crystal	symmetry	functional	cell volume per atom [Å3/atom]
tetragonal intermetallic VCr2	I4/mmm, No. 139	MACE-MPA-0 (machine-learned potential)	12